Task: estimate the r2SCAN on HSE06 geometries result for Hf on Al's site next to interstitial O in α-Al2O3 in R-3c (charge 0, spin 1/2, about C1 symmetry, nucleus: Al with 6 O at 1.84 to 2.00 Å, 1.84 Å from the atom with the most spin) (remark: this charge is never the stable one; the isotropic part lacks core polarization).
Answer: a_iso(²⁷Al) -13.7 MHz and ²⁷Al anisotropic hyperfine constant b (A∥ = a + 2b) 0.91 MHz

Task: estimate the HSE06 result for the C-C pair (C(N)–C(N)) in aluminium nitride (charge +3, spin 1/2, about Cs symmetry, nucleus: Al with 3 N at 1.85 to 1.86 Å and 2 C at 2.05 to 2.30 Å, 2.05 Å from the atom with the most spin) (remark: the isotropic part lacks core polarization).
Answer: a_iso(²⁷Al) 94.8 MHz and ²⁷Al anisotropic hyperfine constant b (A∥ = a + 2b) 9.09 MHz